Simulation summary

low-density a-InGaZnO4 model with ρ = 4.75 g·cm⁻³, Zn atom (bonded to 4 O at 1.91 to 2.08 Å), pristine, quenched model 6 by HSE06 on r²SCAN geometries (remark: such values missed their lab check; a learned potential made the glass) -> zinc-67 quadrupolar coupling C_Q -19.8 MHz